Simulation summary

[r2SCAN molecular dynamics] bare Mo(100), recoil ejection of Mo from the surface, kick along the outward normal to the Mo atom, which has 9 Mo-Mo bonds to the surface and is outermost, 0.79 nm² cell at 0 K (remark: this method missed its lab check on differences between elements' cohesive energies; from the kinematics of one elastic head-on hit from behind, so not a sputtering threshold): He ion energy required to give the threshold recoil in a head-on elastic collision = 42.9 eV, Ne ion energy required to give the threshold recoil in a head-on elastic collision = 11.5 eV, Ar ion energy required to give the threshold recoil in a head-on elastic collision = 7.94 eV, Kr ion energy required to give the threshold recoil in a head-on elastic collision = 6.62 eV, Xe ion energy required to give the threshold recoil in a head-on elastic collision = 6.75 eV, threshold incident electron energy Eth for knock-on ejection = 234 keV